{"formula": "Co₂GaNb₂Sb", "sg": "I4̄2d", "xc": "r2SCAN+rVV10", "ΔH_f [eV/atom]": -0.39}